Mg3HgTe4 (P-43m), 6 GPa by PBEsol (remark: without LO-TO splitting) -> highest-frequency Γ mode without LO–TO splitting 310 1/cm
ZnGa2S2Te2 (C2) by HISS -> lowest ω_opt(Γ) (< 0 if imaginary) 71.10 1/cm
Cs2CaZn2Se3S (Cm) by HSE06 -> lowest ω_opt(Γ) (< 0 if imaginary) 43.01 1/cm
CdSnGeO2Br2 (Cm) by rVV10 -> formation energy from the elements -1.23 eV per atom